DFT results

When an interstitial Bi solute atom in hydrogenated amorphous silicon carbonitride SiCN:H (39% H) (q = 0, mean over supercells) is calculated with HSE06 on r²SCAN geometries (remark: not checked against measurements; the glass is a bond-switching model; charge or spin leaves the guest in some cells; an electronic state is unsure), the migration barrier over 10 Å from the lowest-energy site is 2.17 eV. We ran r²SCAN molecular dynamics on one impact of a neutral 36 eV Ar atom on graphite(0001) surface (incident along the normal, aimed at a point 0.1 Å from the highest C atom, on a line that passes 0.10 Å from C at the top and 1.36 Å from C at the top, slab at 0 K, depths below the host's highest atom, negative above it) (remark: one trajectory, not a mean) and found that its kinetic energy of the impinging particle at a simulation time of 1 fs is 36.03 eV, its kinetic energy of the impinging particle at a simulation time of 5.9 fs is 35.79 eV, its kinetic energy of the impinging particle at a simulation time of 10.9 fs is 33.66 eV, its kinetic energy of the impinging particle at a simulation time of 16.2 fs is 24.30 eV, its kinetic energy of the impinging particle at a simulation time of 21.7 fs is 10.11 eV and its kinetic energy of the impinging particle at a simulation time of 24.6 fs is 4.92 eV. When an ordered monolayer of the sulfonic acid C18H38O3S (R-SO3H → RSO3* + ½ H2, R = octadecyl) on pristine Cu(111) is calculated with r²SCAN+rVV10 on rev-vdW-DF2 geometries (remark: this kind of calculation missed its lab check), the molecular areal density of lowest energy per molecule (candidates 3.64, 4.55 and 5.21) is 4.55 molecules/nm². We ran rev-vdW-DF2//r²SCAN+rVV10 on the removal of one surface atom as AlCl(g) on Cl-covered Al(100) at a coverage of 18.9 Cl atoms/nm², starting from the clean surface (lateral cell area of 1.27 nm²) (remark: not checked against measurements; a rebuilt layer, which a real surface needn't reach; an upper bound) and found that its energy of removal at the most favourable site found, using surface ligands where any are needed is 0.67 eV. We ran ωB97M-V/SMD//B3LYP-D4 with no outer waters on aqueous [Ga(C2O4)(H2O)4]⁺ (octahedral, singlet, ligand bound by 2 carboxyl O; ligand, in any protonation state: oxalate) and found that its Wiberg bond order, Ga–carboxyl O (minimum) is 0.45, its WBI_max for Ga–O(carboxyl) is 0.46, its WBI_min(Ga–OH2) is 0.37 and its highest WBI among the Ga–H2O bonds is 0.39. When aqueous [Rh(OH)2(H2O)4]⁺ (octahedral, singlet) is calculated with ωB97M-V/SMD//B3LYP-D4 with no outer waters, the IAO net charge q(Rh) is 1.37 e, the average H2O ligand charge (IAO) is 0.19 e, the ⟨q_IAO⟩ of the OH ligands is -0.55 e and the highest IAO charge on any H atom is 0.444 e. We ran r²SCAN on the V_Hf–V_O pair in hafnon (HfO4Si) (net charge -2 e) (remark: such values missed their lab check) and found that its initial-state shift in O 1s core-electron binding energy (ΔCEBE) from its perfect-crystal value, for a single atom 2.2 Å from the defect center is -1.28 eV, its initial-state shift in O 1s core-electron binding energy (ΔCEBE) from its perfect-crystal value, for a single atom 2.4 Å from the defect center is -1.98 eV, its initial-state shift in O 1s core-electron binding energy (ΔCEBE) from its perfect-crystal value, for a single atom 2.5 Å from the defect center is -2.01 eV, its O 1s binding-energy shift from the defect-free crystal in the initial-state approximation (average of 2 atoms 2.6 Å from the defect center) is -1.77 eV, its initial-state shift in Si 2p core-electron binding energy (ΔCEBE) from its perfect-crystal value, for a single atom 3.0 Å from the defect center is -1.21 eV and its initial-state O 1s core-level binding-energy shift relative to the perfect crystal (single atom 3.2 Å from the defect center, lower value of the 2 inequivalent sites at that distance) is -2.00 eV. We ran HSE06+D3(BJ) on S on O's site near the interface of amorphous Al2O3 on monolayer MoS2 (at a depth of 1.0 Å in amorphous Al2O3 from interface 1, 3-fold coordinated by Al) (remark: one site in one model; includes a wider rearrangement of the stack; not converged with the cell's size; this method missed its lab check) and found that its spacing of the (q/q−1) and (q+1/q) charge transition levels, U_eff = ε(q/q−1) − ε(q+1/q), at q = +1 is -0.40 eV. We ran r²SCAN on Ag impurity at the Sigma 11 (113) symmetric tilt boundary about [1-10] in fcc Ir (Γ = 1/0.86 atoms/nm²) (remark: only its sign was checked against measurements) and found that its Rice-Wang change in work of separation per solute atom, solute at its most stable site on either fracture surface (negative if embrittling) is -1.63 eV and its work of separation with solute minus that without, per area (solute at the most stable site of either fracture surface) is -0.30 J/m^2. We ran B2GP-PLYP-D3(BJ)//ωB97X-D3(BJ) on the gas-phase dissociative electron attachment e⁻ + Si2F6 → SiF3⁻ + SiF3 (parent molecule: hexafluorodisilane) (remark: not checked against measurements) and found that its 0 K thermochemical threshold energy is 1.31 eV. We ran r²SCAN on a freestanding (100) thin film (t = 1.75 nm) of CoSi [P2_13] (32 atomic planes, top and bottom both Co/Si-terminated, each 1.32 Å from the next Co/Si layer inward as cut, 300 K, transport along the in-plane <100> axis of lower conductance, from projections on atom-centered spheres) (remark: magnetic here, unlike the bulk, perhaps spuriously; functionals differ widely on its moments) and found that its ballistic conductance projected onto layer 1 from the top (Si), normalised to the total is 0.6 %, its ballistic conductance projected onto layer 2 from the top (Co), normalised to the total is 4.1 %, its ballistic conductance projected onto layer 3 from the top (Co), normalised to the total is 4.5 %, its ballistic conductance projected onto layer 4 from the top (Si), normalised to the total is 0.2 %, its ballistic conductance projected onto layer 5 from the top (Si), normalised to the total is 0.2 % and its ballistic conductance projected onto layer 6 from the top (Co), normalised to the total is 3.3 %. We ran HSE06 + one-dimensional multiphonon theory on a V_Hf center in m-HfO2 (spin magnetic moments of 0 and 1 μB in charge states -2 and -3, respectively, metastable in charge state -2) (remark: one charge is never the lowest (negative U); the carrier changes its orbital on the way; one vibration describes it poorly; from an extrapolated curve; such values missed their lab check badly, and real capture can be far faster) and found that its σ_n (direct multiphonon, 300 K, q = -2) is 1e-18 cm², its σ_n (direct multiphonon, 150 K, q = -2) is 6e-20 cm², its σ_n (direct multiphonon, 450 K, q = -2) is 3.7e-18 cm², its direct multiphonon rate coefficient for electron capture at T = 300 K into the defect with initial charge q = -2 is 9.5e-12 cm³/s and its local Arrhenius activation energy of the electron-capture cross-section σ_n at about 300 K, trap charge -2 before capture is 0.09 eV. When oxygen-deficient Al-doped rutile TiO2 (2 Ti-site Al and 1 O vacancy in 16 f.u.) (lowest arrangement found, (101) film strained 50% of the way to the lattice of SnO2, space group P1, the ideal rutile cell's axes, single domain at 0 K and fixed strain) is calculated with PBEsol (remark: the same calculation in r2SCAN+rVV10 missed its lab check; the rutile cell can't hold a distortion that may lower it; for one orientation of the dopants; seems to include a switch that may be irreversible; the cell is polar, so this may be a frozen ferroelectric's response; r2SCAN+rVV10 missed a lab check of how strain shifts anatase's soft mode; undoped rutile TiO2 comes out much too soft), the electric-field-induced polarisation at 1 MV/cm along the softer of the two film-normal directions is 33.20 μC cm⁻² and the energy-storage density W at 1 MV/cm normal to the film in the softer sense is 4.84 J/cm³. We ran r²SCAN+rVV10 on the band of the N-H stretch of weakly hydrogen-bonded NH bonded to two Si (one mode per cell) at the reacting site after the step N-H* + SiH2I2 → N-SiH2I* + HI on β-Si3N4(0001) with 6.0 NH2 and 6.0 NH per nm² (1.5 nm² cell) (remark: such values missed their lab check in r2SCAN+rVV10; the product may have lower forms) and found that its harmonic vibrational frequency is 3471 cm^-1 and its ν̃_harm with H replaced by ²H is 2535 cm^-1. We ran HSE06 on r²SCAN geometries on germanium (space group Fd-3m) substitutionally doped with phosphorus to 3.4×10²⁰ atoms/cm³ (0.781 atomic percent) (periodic neutral impurities, r2SCAN lattice of the undoped host, spin-orbit coupling neglected, conduction band minimum taken at the L point) (remark: this method missed its lab check; the band edge that is followed isn't the host's outermost in this method) and found that its calculated doping-induced band gap change between the host-like band edges is -0.037 eV. We ran r²SCAN+SOC on tr6-CaGe2 (structure optimized with r2SCAN) and found that its a-axis ρ₀λ figure of merit in the constant-mean-free-path approximation is 93.8 ×10⁻¹⁶ Ω m², its (ρ₀λ)_c, constant mean free path is 140 ×10⁻¹⁶ Ω m² and its ρλ product (constant mean free path, from the direction-averaged conductivity) is 105 ×10⁻¹⁶ Ω m². When an O atom (neighbours Ga at 1.93 Å (which has 4 O), Ga at 1.98 Å (5 O), Zn at 2.06 Å (4 O), In at 2.33 Å (6 O); 2.44 Å from the defect) at an O vacancy (charge 0; the missing O was bonded to 1 In, 1 Ga and 2 Zn; nearest metals Zn at 1.4 Å, Zn at 1.7 Å, In at 2.3 Å, Ga at 2.7 Å and Ga at 3.1 Å) in amorphous InGaZnO4 (cooled at 3 K/ps) (1 eV broadening, energy scale calibrated to ZnO's measured peak) is calculated with r²SCAN with a full core hole (remark: such values missed their lab check; a learned potential made the glass; includes a lasting rearrangement of the glass), the O K-edge absorption threshold (taken at a cross-section of 0.25 Mb) is 532.31 eV, the O K-edge XAS centroid (528–548 eV) is 538.36 eV, the oxygen K-edge absorption peak energy (1st of 2 peaks) is 533.9 eV and the hν at the 2nd of 2 O K-edge absorption maxima is 538.7 eV. We ran binary-encounter-Bethe (BEB) theory on Hartree-Fock orbitals with an ωB97M-V threshold on gaseous Os(OH)3 (name: trihydroxoosmium) (remark: not checked against measurements; Hartree-Fock's electronic state may differ from DFT's) and found that its total electron ionization (EI) cross-section maximum is 10.6 Å² and its energy of the electron-impact ionisation cross-section maximum is 89 eV. When the aqueous reaction SiF3(GeH3) + H2O → SiF3(OH) + GeH4 (undissociated molecules at 1 mol/L in pure water, no explicit solvent) is calculated with DLPNO-CCSD(T)/CBS//B3LYP-D4 plus ωB97M-V/SMD solvation (remark: checked against only a few measurements), the reaction Gibbs energy Δ_rG at 25 °C is -102.6 kJ mol⁻¹. We ran r²SCAN+rVV10 on a C atom (bonded to H, C and S, and to Ni of the surface) of intact adsorbed thiophene on bare NiSi(010), in the setting Pnma, whose b is the shortest axis (coverage 0.89 per nm²) (remark: the thin slab distorts; the surface is metastable, as it has a lower form) and found that its bond length d(C-H) is 1.08 angstrom, its carbon–carbon bond length is 1.39 angstrom, its bond length d(C-S) is 1.78 angstrom, its distance from adsorbate C to the bonded surface Ni atom is 2.10 angstrom and its height above the topmost non-hydrogen atom of the adsorbate-free surface is 2.1 angstrom. When the etch step Cl2(g) → Cl (on 1 Pt) + Cl (on 3 Pt) (Cl2 breaking its Cl-Cl bond) on bare Pt(111) surface (lateral cell area of 1.07 nm²) is calculated with r²SCAN+rVV10 (remark: its electronic state is in doubt), the zero-point vibrational energy correction to the reaction energy, separated reactants to product is 0.02 eV. When interstitial H in amorphous In-Ga-Zn oxide (In:Ga:Zn = 1:2:1) (charge +1, as a hydroxyl whose O is bonded to Zn at 1.90 Å, Ga at 1.90 Å, with the next O 1.65 Å from H) is calculated with r²SCAN (remark: a learned potential made the glass; this method's wavenumbers just missed their lab check), the harmonic wavenumber of the O–H stretching mode is 3252 cm^-1, the O–H bond distance is 0.985 angstrom and the Bader atomic charge of H is 0.63 e. When the reaction Si-Si + H2 → Si-H + H-Si of one molecule with one Si-Si bond in a-Si:H with 10 at.% H (H12Si108 model) (representative site, bond length 2.44 Å, first shell of attacked Si: 4 Si, first shell of leaving Si: 4 Si at 99°, 107°, 132° to the bond) is calculated with transition-state theory on r²SCAN+rVV10 (remark: not checked against measurements; a learned potential made the glass; other bonds change too; may be several orders of magnitude too high; the highest of 4 saddles; rough, as the saddle's unstable mode wasn't resolved; no tunnelling or back reaction), the base-10 logarithm of the unimolecular rate constant in s⁻¹ for reaction of the pre-reactive complex at 25 °C is -22.5. We ran r²SCAN+rVV10 on calcium- and hafnium-codoped wurtzite GaN, with 25% and 25% of cation sites occupied, respectively (relaxed lattice parameters and positions (zero stress), one Ga24Ca12Hf12N48 SQS, no configurational averaging) (remark: not checked against measurements) and found that its longitudinal sound velocity v_33^D is 5.50 km/s.